MnP-type chromium monophosphide, +1.5% isotropic strain within the (001) plane by PBE => near-Fermi-level density of states (DOS, window half-width ≈ 0.2 eV) 0.808 states/eV per atom
TaVN₂ (space group Amm2), -0.8% isotropic strain within the (001) plane by r2SCAN => near-Fermi-level density of states (DOS, window half-width ≈ 0.2 eV) 0.076 states/eV per atom, energy relative to the unstrained structure 3.338 meV per atom, direction-averaged in-plane stress σ_ip (positive for tension) -6.600 GPa
Si₂GeSn (space group R3m), +3% isotropic strain within the (10-10) plane by PBE => near-Fermi-level density of states (DOS, window half-width ≈ 0.2 eV) 0.082 states/eV per atom, energy relative to the unstrained structure 17.14 meV per atom, direction-averaged in-plane stress σ_ip (positive for tension) 3.577 GPa
HfCrCN (space group P3m1) by PBEsol => near-Fermi-level density of states (DOS, window half-width ≈ 0.2 eV) 0.406 states/eV per atom, ⟨v_F⟩ 3.116 10⁵ m/s
silver indium diselenide (AgInSe₂) (space group I4₁/amd) by PBEsol => near-Fermi-level density of states (DOS, window half-width ≈ 0.2 eV) 0.259 states/eV per atom, ΔE relative to I-42d 53.01 meV per atom
ruthenium tribromide (RuBr₃) (space group P6₃/mcm), -2.4% isotropic strain within the (0001) plane by optB88-vdW => near-Fermi-level density of states (DOS, window half-width ≈ 0.2 eV) 0.716 states/eV per atom
Pt3Zn3AlSn (space group Amm2) by PBEsol => near-Fermi-level density of states (DOS, window half-width ≈ 0.2 eV) 0.296 states/eV per atom
Ta₄C (space group Pm-3m) by LDA (VWN) => near-Fermi-level density of states (DOS, window half-width ≈ 0.2 eV) 0.846 states/eV per atom
Sn₂SeTe (space group P4/mmm), in the Ge₂SeTe lattice by r2SCAN => near-Fermi-level density of states (DOS, window half-width ≈ 0.2 eV) 0.093 states/eV per atom
HAsSe₃ (space group R-3), in the HAsS₃ lattice by PBE+D3(BJ) => near-Fermi-level density of states (DOS, window half-width ≈ 0.2 eV) 0.416 states/eV per atom
ZrTiSi₄ (space group F222), uniaxial strain ε = +1% along [001] by PBEsol => near-Fermi-level density of states (DOS, window half-width ≈ 0.2 eV) 0.356 states/eV per atom, energy relative to the unstrained structure 1.795 meV per atom, uniaxial stress (tension positive) 3.727 GPa
C15 HfZn2 (space group Fd-3m), +4.5% shear strain between [001] and [110] by revPBE => near-Fermi-level density of states (DOS, window half-width ≈ 0.2 eV) 1.087 states/eV per atom